Calculated properties

| Formula | Space group | Method | Calculated band-gap energy [eV] |
|---|---|---|---|
| S3 Se1 W2 | Pm, no. 6 | DFT-LDA | 0.8 |